LAK on r2SCAN geometries run on a-InGaZnO4 (cooling rate 270 K/ps), O atom (of a hydroxyl; neighbours Ga at 1.93 Å (which has 4 O), In at 2.35 Å (6 O); H at 0.975 Å; 0.97 Å from the defect) at interstitial H (charge +1; as a hydroxyl; nearest metals Ga at 2.4 Å, In at 2.6 Å, In at 2.8 Å, Zn at 2.9 Å and Ga at 3.1 Å) (remark: such values missed their lab check; a learned potential made the glass) finished: ¹⁷O quadrupole coupling C_Q (eQV_zz/h) = -6.35 MHz, asymmetry ηQ of the quadrupole coupling tensor = 0.44
r2SCAN run on amorphous multicomponent oxide with In, Ga and Zn cations in a mole ratio of 10:1:1, O atom (bonded to 3 In; 3.24 Å from the defect) at interstitial H (charge +1; as a hydroxyl; nearest metals In at 2.6 Å, In at 2.7 Å, In at 2.8 Å, Ga at 3.0 Å and In at 3.2 Å) (remark: such values missed their lab check; a learned potential made the glass) finished: ¹⁷O quadrupole coupling C_Q (eQV_zz/h) = 6.26 MHz, asymmetry ηQ of the quadrupole coupling tensor = 0.31